Crystal; Space group; Case; Method; Result
stannite ZnCu2SiTe4; -; at T = 600 K; r2SCAN+rVV10; "median free path (heat carriers) 67 nm; median speed (heat carriers) 2.1 km/s; median lifetime (heat carriers) 32 ps"
HoVB4; Pbam; -; PBEsol; "plasma energy 1.8 eV; root mean square Fermi speed 0.27 ×10⁶ m/s; states of both spins at Fermi level 0.16 per eV per atom; electron phonon coupling lambda 0.14; transport electron phonon coupling 0.15; phonon energy below which half of the transport coupling lies 44 meV"